Computed values

ordered In₀.₆Al₀.₄As₀.₂Sb₀.₈ (space group R3m, no. 160) | DFT (PBEsol) | lattice constant a 4.449 Å | length of lattice vector c 54.37 Å | ρ 5.133 g/cm^3 | mean nearest-neighbor separation 2.673 Å | shortest center-to-vertex distance in the Al coordination polyhedron 2.457 Å | first-shell Al bond distance (max.) 2.703 Å
Mg₂ZrRh₄Ge (space group P4/mmm, no. 123) | OFR2 | theoretical bandgap 0.0 eV
Ta3NbN4 (space group Pmm2) | GAM | electronic density of states near the Fermi level (within about 0.2 eV) 0.038 states/eV per atom
ordered Ga₀.₅Al₀.₅S (space group P6̄m2, no. 187) | DD-RSH-CAM | theoretical lowest direct band-gap energy E_dir 3.753 eV
SrSnC (space group P4/nmm), on the lattice of SrSnN | DFT (PBEsol) | bulk resistivity × MFP, c direction 25.77 10⁻¹⁶ Ω m²
Sr₂AuP (space group R3m, no. 160) | DFT (PBEsol) (remark: doubtful) | directionally averaged hole effective mass (harmonic mean) 1.571 m₀
SnGeHfO₆ (space group P312, no. 149) | LAK | formation energy from the elements -2.5 eV per atom
Mg4IrPtIn2 (space group P-6m2) | PET-OMat-S (machine-learned potential) | atomic volume 20 Å^3/atom
Pb₂CdS₃ (space group Immm, no. 71) | DFT (PBEsol) | B_0 65 GPa
CrW₃Sb₈ (space group P422, no. 89) | DFT-LDA (remark: not the ground state) | magnetic moment per atom 0.2 μB per atom
LuScIn₂N₄ (space group P2/m, no. 10) | vdW-DF-C09 | atomic volume 13 Å^3/atom
CaScZnGa (space group F-43m) | r2SCAN meta-GGA | electronic density of states near the Fermi level (within about 0.2 eV) 0.463 states/eV per atom | mean Fermi speed 4.902 10⁵ m/s | direction-averaged Drude plasma frequency 4.142 eV | product of resistivity and electron mean free path, averaged over directions 17.25 10⁻¹⁶ Ω m²